{"compound": "hexagonal La1 O3 Tl1", "space_group": "P63/mmc", "method": "HSE06", "atomic volume [Å^3/atom]": 16.4}